Simulation summary

Within HSE12s, the (0001) surface of Ag4Cu [R-3m] (11.4 Å film) is found to have a density of states within about 0.2 eV of the Fermi level of 0.249 states/eV per atom.
Within DFT (PBEsol), monoclinic Sc6GeSe2S3(010) [C2/m] (5.6 Å film) is found to have a density of states within about 0.2 eV of the Fermi level of 0.428 states/eV per atom.
tetragonal MoRuAl(110) [I4mm] (8.3 Å film) was studied in DFT-LDA, where its density of states within about 0.2 eV of the Fermi level equals 0.609 states/eV per atom.
monoclinic NiAgSe3(010) [C2/m] (17.3 Å film) was studied in HSE06 hybrid DFT, where its density of states within about 0.2 eV of the Fermi level equals 0.295 states/eV per atom.